DFT results

Formula, Space group, System, Method, Remark, Result
Co-Pd-Pt-Cu compound CoPdPt₂Cu₁₀, #6, -, MACE-MPA-0 (machine-learned potential), -, "polycrystalline shear modulus in the Voigt-Reuss-Hill approximation 59.94 GPa; Young's modulus (Voigt–Reuss–Hill average) 159.3 GPa; maximum phonon frequency at Γ (simulation cell) 237.7 cm⁻¹; E_mix (ref. CoPtCu₅ and PdPtCu₅, both R3m) 3.238 meV/atom; Poisson's ratio (Voigt–Reuss–Hill average) 0.329; longitudinal sound speed in the polycrystalline material 4.646 km s⁻¹"
silver dimolybdate, #2, "Ag-site Mn (MnAg) (5-fold site), 1-in-8 replacement", r2SCAN+rVV10, doubtful: it includes the strain energy of another functional's geometry, energy of substitution -2.28 eV
Na₅AuBr₂Cl₂, #12, -, HSE06, -, average bond length from Cl to its 6 closest atoms 2.879 angstrom; average bond length from Br to its 6 closest atoms 2.965 angstrom
Ag-Au-Cu compound AgAu₅Cu, #44, -, PBEsol, -, calculated band gap Eg 0.00 eV
HfZrCN, #156, -, r2SCAN+SOC, -, DOS near EF (about ±0.4 eV) 0.237 states/eV per atom
iron(II) fluoride, #12, "(110)-oriented surface, thickness t = 6.5 Å", PBEsol, not the ground state, VBM depth below vacuum 4.60 eV
PtPdSi2, P21/m, "neutral Pd vacancy, 32-atom cell", r2SCAN, -, DOS near EF (about ±0.4 eV) 0.243 states/eV per atom
neodymium monotelluride, -, "film with its surfaces parallel to the (001) planes, thickness ~10 Å, Mn replacing the outermost Nd atoms", r2SCAN, doubtful, DOS near EF (about ±0.2 eV) 0.632 states/eV per atom
Mg-Zr-Ir compound Mg₂ZrIr₃, #65, -, LDA, -, DOS near EF (about ±0.4 eV) 0.295 states/eV per atom
Nb-V-Pd compound Nb₆VPd, #139, "(100)-oriented surface, thickness t = 6.9 Å", r2SCAN, -, γ_surf 2.28 J/m²
K₃GeSe₃, #12, "Ge-site Pb (PbGe), 1-in-4 replacement", PBEsol, -, calculated widest DOS gap near the Fermi level EF 1.173 eV; calculated gap between the highest occupied and lowest unoccupied levels 1.173 eV
Zr2PtAu3, P4mm, -, r2SCAN+rVV10, -, DOS near EF (about ±0.4 eV) 0.366 states/eV per atom